Simulation summary

With PBEsol on HSE06 geometries, we obtain for N on O's site next to Na on Mg's site in MgO [Fm-3m] (charge +1, spin 1/2, about Cs symmetry, nucleus: Mg with 5 O at 1.93 to 2.15 Å and 1 N at 1.97 Å, 1.97 Å from the atom with the most spin) (remark: this charge is never the stable one; the isotropic part lacks core polarization) a ²⁵Mg isotropic hyperfine coupling constant of 2.29 MHz and an anisotropic ²⁵Mg hyperfine coupling constant b (A∥ = a + 2b) of -0.27 MHz.